{"compound": "α-quartz SiO2(10-10) with 7.6 vicinal silanols per nm²", "system": "reaction O-H* + SiMe3(NMe2) → O-SiMe3* + HNMe2 (first ligand exchange), 1.31 nm² cell", "method": "rev-vdW-DF2//r²SCAN+rVV10", "remark": "not checked against measurements", "adsorption energy prior to reaction, negative for binding [eV]": -0.92, "ΔE_rxn from the separated reactants to the separated products, at the most favourable site found [eV]": -0.78}
{"compound": "otherwise H-covered Si(001) with a (2×1) reconstruction", "system": "reaction GeH4(g) → GeH3* + H* (dissociative adsorption) at the two atoms of one dimer (bare Ge and bare Ge), 2.36 nm² cell", "method": "ωB97M-V//r²SCAN+rVV10", "remark": "not checked against measurements", "adsorption energy prior to reaction, negative for binding [eV]": -0.38, "ΔE_rxn from the separated reactants to the product [eV]": -2.07}
{"compound": "Si(100)-(2×1) with one Si–OH and one Si–H on every dimer (same-side OH ordering along the row)", "system": "reaction O-H* + SiCl4 → O-SiCl3* + HCl (first ligand exchange), 1.18 nm² cell", "method": "HSE06-D3(BJ)//r²SCAN+rVV10 with a CCSD(T) cluster correction", "remark": "not checked against measurements", "adsorption energy prior to reaction (negative values indicate binding) [eV]": -0.41, "E_rxn (non-interacting reactants to non-interacting products) [eV]": -0.74, "reaction energy ΔEr before product desorption, referenced to the separated reactants [eV]": -0.91, "energy required to desorb the gaseous product [eV]": 0.16}
{"compound": "clean Ge(001)-(2×1) surface, εxx = εyy = +1.5%", "system": "reaction SiH2Cl2(g) → SiH2Cl* + Cl* (dissociative adsorption; the two halves go to facing atoms of two dimer rows) at whichever two nearby dimer atoms give the lowest path (bare Ge and bare Ge), 2.64 nm² cell", "method": "HSE06-D3(BJ)//r²SCAN+rVV10", "remark": "not checked against measurements", "adsorption energy prior to reaction, negative for binding [eV]": -0.72, "ΔE_rxn from the separated reactants to the product [eV]": -1.32, "reaction energy relative to the separated reactants, product at the best site found [eV]": -1.71}